First-principles data

MS1 gives tetragonal RbLi2F3 (I4/mmm) a CBM effective mass of 0.58 m0.